With MS0, we obtain for the point defect Se_P in a sheet of AlLiP2S6 (1 out of 8) a total spin moment per cell of 1 μB and a max. atomic spin moment ms of 0.345 μB.
With r²SCAN, we obtain for Sb substituting for Sn in Ti3Sn (space group Pm-3m) (1 in 8) a DOS near EF (about ±0.4 eV) of 1.341 states/eV per atom.
With HSE, we obtain for the point defect V_O^{0} in tetragonal Bi3Ba4KO (space group I4/mcm) (36-atom supercell) a calculated max. energy gap near EF of 0.950 eV, a total spin moment per cell of 0.000 μB and a max. atomic spin moment ms of 0.000 μB.
Calculations on the (11-20) surface of CdHg3Te4 (space group R3m) (9.2 Å film) with LDA (remark: doubtful: the cells may differ in a second way, such as a distortion that only some of them made, so their differences needn't come from the stated change) yield an ionization potential (IP) of 5.2 eV.